We ran r2SCAN meta-GGA on orthorhombic OsSc₂B₂ (Cmmm, #65) and found that its density is 7.86 g cm⁻³, its formation energy with respect to competing phases is 65 meV/atom, its cohesive energy Ec is 6.36 eV/atom and its density of states at the Fermi level is 0.37 per eV per atom.